{"formula": "AcO₂H", "sg": "P2₁", "xc": "r²SCAN", "electron DOS mass mde [m_e]": 0.40, "NC (300 K) [cm^-3]": 6.4e+18, "splitting between the lowest and second-lowest conduction bands [eV]": 1.31, "mh* [m_e]": 2.5, "valence band DOS mass [m_e]": 8.0, "effective DOS Nv (T = 300 K) [cm^-3]": 5.7e+20}
{"formula": "SnSr₂", "sg": "Fm3̄m", "xc": "r²SCAN", "energy separation ΔE to the next valence band [eV]": 0.00}
{"formula": "V₄TiSi₃", "sg": "I4/mcm", "xc": "r2SCAN with spin–orbit coupling", "vanadium orbital moment m_orb for S ∥ c [μB]": -0.009, "orbital magnetic moment of vanadium with spins along the a axis [μB]": -0.009}
{"formula": "Cu₃BaAs₃", "sg": "Pm3̄n", "xc": "r²SCAN", "formation energy from the elements [eV per atom]": -0.42}